| Compound | System | Method | Remark | Distance from Rh to its nearest atom [Å] |
|---|---|---|---|---|
| excess Rh atom in non-crystalline SnO2 | total cell charge +3, mean over cells of the lowest-energy site | r2SCAN | this method missed its lab check; a learned potential made the glass; charge or spin leaves the guest in some cells | 1.93 |